Computed values

With r2SCAN meta-GGA, we obtain for AlBa2N3Ni in Pbca a theoretical density of 5.21 g/cm3, an energy above the convex hull of competing phases of 34 meV/atom and an E_coh per atom of 4.70 eV/atom.
Calculations on Ba2Mn5N5 in I4/m with r2SCAN meta-GGA yield a theoretical density of 5.66 g/cm3, an energy above the convex hull of competing phases of 41 meV/atom, an E_coh per atom of 4.32 eV/atom and a DOS at the Fermi level of 0.40 per eV per atom.
Calculations on Hf2Se5 in R-3m with r2SCAN+rVV10 yield a theoretical density of 7.17 g/cm3, an energy above the convex hull of competing phases of 256 meV/atom, an E_coh per atom of 4.92 eV/atom and a DOS at the Fermi level of 0.55 per eV per atom.
With r2SCAN+rVV10, we obtain for BrIMg in P3m1 a theoretical density of 4.21 g/cm3, an energy above the convex hull of competing phases of 25 meV/atom and an E_coh per atom of 3.03 eV/atom.
Calculations on AgF2MnO4Sb in P-1 with r2SCAN+U+rVV10 yield a theoretical density of 6.18 g/cm3.
Calculations on CaHf2MnSe6 in C2/m with r2SCAN meta-GGA yield a theoretical density of 6.01 g/cm3, an energy above the convex hull of competing phases of 58 meV/atom and an E_coh per atom of 4.85 eV/atom.
With r2SCAN+U, we obtain for F2O4Ru2V in Pmn2_1 a theoretical density of 5.97 g/cm3, an energy above the convex hull of competing phases of 66 meV/atom and a DOS at the Fermi level of 0.27 per eV per atom.
Calculations on LiGaSi2As4 in I-4 with r2SCAN meta-GGA yield a theoretical density of 4.17 g/cm3, an energy above the convex hull of competing phases of 16 meV/atom and an E_coh per atom of 3.48 eV/atom.
With r2SCAN meta-GGA, we obtain for Li5BiO in Cmme a theoretical density of 4.27 g/cm3, an energy above the convex hull of competing phases of 42 meV/atom and an E_coh per atom of 3.03 eV/atom.
Calculations on BeGe2Sb2 in C2/m with r2SCAN meta-GGA yield a theoretical density of 5.32 g/cm3, an energy above the convex hull of competing phases of 25 meV/atom, an E_coh per atom of 3.31 eV/atom and a DOS at the Fermi level of 0.02 per eV per atom.
Calculations on GaP3N6 in P21/c with r2SCAN+rVV10 yield a theoretical density of 3.57 g/cm3, an energy above the convex hull of competing phases of -72 meV/atom and an E_coh per atom of 4.83 eV/atom.
Calculations on LiMg8N20Ta7Zn4 in P1 with r2SCAN meta-GGA yield a theoretical density of 6.43 g/cm3, an energy above the convex hull of competing phases of 72 meV/atom and an E_coh per atom of 5.37 eV/atom.